Simulation summary

GGA-PBEsol gives a single Mo adatom on Cu(111) with a quarter monolayer of Cl (remark: the same calculation in r2SCAN+rVV10 missed its lab check on metal adatoms; the adatom is metastable, as it's lower once it enters or rearranges the surface; functionals disagree on its spin; the added element's arrangement is assumed) an adatom adsorption energy E_ads (gas-phase atom as zero, negative if bound) of -4.658 eV. RPBE predicts that an isolated Ru adatom on W(110) whose top layer contains Cr at a fraction of 1/4 (remark: the same calculation in r2SCAN+rVV10 missed its lab check on metal adatoms; the slab's magnetism may be an artefact; the added element's arrangement is assumed) has an adatom adsorption energy E_ads (gas-phase atom as zero, negative if bound) of -6.235 eV. r2SCAN+rVV10 gives a single Co adatom on one pseudomorphic layer of Cu grown on Mo(110) (remark: this method missed its lab check on metal adatoms; the adatom is metastable, as it's lower once it enters or rearranges the surface; it's partly embedded in the top layer; the added element's arrangement is assumed) an adatom adsorption energy E_ads (gas-phase atom as zero, negative if bound) of -3.753 eV. GGA-PBEsol predicts that an adsorbed Al monomer on two Al monolayers grown pseudomorphically on Ru(0001) (remark: the same calculation in r2SCAN+rVV10 missed its lab check on metal adatoms; the adatom is metastable, as it's lower once it enters or rearranges the surface; the added element's arrangement is assumed) has an adatom adsorption energy E_ads (gas-phase atom as zero, negative if bound) of -2.799 eV. GGA-PBEsol predicts that an isolated Mo adatom on Rh(111) under 3% biaxial tensile strain (remark: the same calculation in r2SCAN+rVV10 missed its lab check on metal adatoms) has an adatom adsorption energy E_ads (gas-phase atom as zero, negative if bound) of -6.052 eV. RPBE predicts that an isolated Co adatom on Co(0001) with 0.25 ML of Au substituted into the surface layer (remark: the same calculation in r2SCAN+rVV10 missed its lab check on metal adatoms; the added element's arrangement is assumed) has an adatom adsorption energy E_ads (gas-phase atom as zero, negative if bound) of -3.530 eV. rev-vdW-DF2 gives a single molybdenum adatom on a bare RuAl(110) surface (remark: the same calculation in r2SCAN+rVV10 missed its lab check on metal adatoms) an adatom adsorption energy E_ads (gas-phase atom as zero, negative if bound) of -5.347 eV. GGA-PBEsol predicts that an isolated Ir adatom on Ir(111) with 0.25 ML of Ru substituted into the surface layer (remark: the same calculation in r2SCAN+rVV10 missed its lab check on metal adatoms; the added element's arrangement is assumed) has an adatom adsorption energy E_ads (gas-phase atom as zero, negative if bound) of -6.261 eV. r2SCAN+rVV10 gives a single Cu adatom on TiN(111), with a full layer of O in the places of the next N (remark: this method missed its lab check on metal adatoms; an idealized termination) an adatom adsorption energy E_ads (gas-phase atom as zero, negative if bound) of -1.998 eV. rev-vdW-DF2 gives a lone W atom on otherwise adsorbate-free θ-TaN(0001) with Ta as the outermost layer (remark: the same calculation in r2SCAN+rVV10 missed its lab check on metal adatoms) an adatom adsorption energy E_ads (gas-phase atom as zero, negative if bound) of -6.954 eV. RPBE gives a single Rh adatom on bare NiAl(110) (remark: the same calculation in r2SCAN+rVV10 missed its lab check on metal adatoms) an adatom adsorption energy E_ads (gas-phase atom as zero, negative if bound) of -4.104 eV. r2SCAN+rVV10 gives one adsorbed Co atom on a (111)-oriented Ni substrate compressed by 1.5% along both in-plane directions (remark: this method missed its lab check on metal adatoms) an adatom adsorption energy E_ads (gas-phase atom as zero, negative if bound) of -3.644 eV.